First-principles data

Formula; Space group; Method; Result
Ru4Ga3Ge; Pmmm, orthorhombic; DFT-r2SCAN; "Ru–Ge nearest-neighbor distance 2.54 Å; Ru–Ga nearest-neighbor distance 2.57 Å"
Y3CuSi2; Pnma, orthorhombic; DFT-r2SCAN; "Cu–Si nearest-neighbor distance 2.45 Å; Y–Cu nearest-neighbor distance 2.83 Å"
Ta4GaSi; I422, tetragonal; DFT-r2SCAN; "Ga–Si nearest-neighbor distance 2.54 Å; Ta–Ga nearest-neighbor distance 2.66 Å"
C12H14O2S; P2_1, monoclinic; r2SCAN+rVV10; "C–H nearest-neighbor distance 1.08 Å; C–O nearest-neighbor distance 1.22 Å; shortest C–C bond length 1.38 Å; O–S nearest-neighbor distance 1.50 Å"
AcAlWO6; P-31c, trigonal; DFT-r2SCAN; "Al–O nearest-neighbor distance 1.91 Å; W–O nearest-neighbor distance 1.92 Å; Ac–O nearest-neighbor distance 2.54 Å"
Eu2SnO4; Pbam, orthorhombic; DFT-r2SCAN; "Sn–O nearest-neighbor distance 2.05 Å; Eu–O nearest-neighbor distance 2.46 Å"
Ir6ZnAl5; Cmmm, orthorhombic; DFT-r2SCAN; "Ir–Al nearest-neighbor distance 2.57 Å; Ir–Zn nearest-neighbor distance 2.60 Å"
Ni2PtZn2; C2/m, monoclinic; DFT-r2SCAN; "shortest Ni–Ni bond length 2.51 Å; shortest Zn–Zn bond length 2.53 Å; Ni–Pt nearest-neighbor distance 2.59 Å"
MnPdSi; Pnma, orthorhombic; DFT-r2SCAN; "Pd–Si nearest-neighbor distance 2.35 Å; Mn–Si nearest-neighbor distance 2.58 Å"
Fe8SiO12; P21/m; r2SCAN+U; "Si–O nearest-neighbor distance 1.64 Å; Fe–O nearest-neighbor distance 1.87 Å"
Sm2Mn12P7; P-6, hexagonal; DFT-r2SCAN; "Mn–P nearest-neighbor distance 2.31 Å; Sm–P nearest-neighbor distance 2.93 Å"
Y8NSe3S4; R-3m; DFT-r2SCAN; "Y–N nearest-neighbor distance 2.52 Å; Y–S nearest-neighbor distance 2.70 Å; Y–Se nearest-neighbor distance 2.85 Å"
La2RhGa3; Cm, monoclinic; DFT-r2SCAN; "Rh–Ga nearest-neighbor distance 2.52 Å; shortest Ga–Ga bond length 2.57 Å; La–Rh nearest-neighbor distance 3.11 Å; La–Ga nearest-neighbor distance 3.16 Å"
C8H9NO3; P21; r2SCAN+rVV10; "H–O nearest-neighbor distance 0.97 Å; C–H nearest-neighbor distance 1.09 Å; C–N nearest-neighbor distance 1.16 Å; shortest C–C bond length 1.35 Å"
Ti3NbAl2N2; P3m1, trigonal; DFT-r2SCAN; "Ti–N nearest-neighbor distance 2.06 Å; Nb–N nearest-neighbor distance 2.19 Å; Ti–Al nearest-neighbor distance 2.82 Å"
Cr2FeIr8; C2/m, monoclinic; DFT-r2SCAN; "Cr–Ir nearest-neighbor distance 2.62 Å; shortest Ir–Ir bond length 2.67 Å; Fe–Ir nearest-neighbor distance 2.69 Å"